## Na$_2$LiIrBr$_6$ (R3)
r2SCAN+rVV10 results
m$_h$ (∥ ab): 3.6 mₑ
hole effective mass along c: 4.1 mₑ

## CrVS$_3$ (R$\bar{3}$)
r2SCAN results
m$_h$ (∥ ab): 2.7 mₑ
hole effective mass along c: 1.3 mₑ

## Ga$_2$Te$_2$S (Cc)
r2SCAN+rVV10 results
hole effective mass at 2° from [10$\bar{1}$]: 0.82 mₑ
effective hole mass parallel to b: 0.92 mₑ
effective mass of holes at 21° to the ab-plane normal: 1.2 mₑ

## C$_{22}$H$_{20}$N$_6$NiS$_4$ (P$\bar{1}$)
r2SCAN+rVV10 results
effective mass of holes at 5° to the ac-plane normal: 12 mₑ
hole eff. mass (3° from a): 26 mₑ